At the DFT-PBEsol level, the band of the symmetric C-H stretch of CH3 bonded to C (3 modes per cell) at the reacting site after the step Si-H* + Hf(NEtMe)4 → Si-Hf(NEtMe)3* + HNEtMe on Si(100)-(2×1), with one H on each dimer atom (1.2 nm² cell) (remark: the product may have lower forms) shows an intensity-weighted harmonic frequency ΣI_iω_i/ΣI_i of 2948 cm⁻¹. At the rev-vdW-DF2 level, the band of the rock of CH3 bonded to C (the 2nd highest in wavenumber of 4 such; 3 modes per cell) at the reacting site after the step N-H* + Hf(NEtMe)4 → N-Hf(NEtMe)3* + HNEtMe on α-cristobalite SiO2(101) with 4.9 NH2 per nm² (1.6 nm² cell) (remark: such values missed their lab check in r2SCAN+rVV10; one of several forms of this termination; the product may have lower forms) shows an intensity-weighted harmonic frequency ΣI_iω_i/ΣI_i of 1044 cm⁻¹.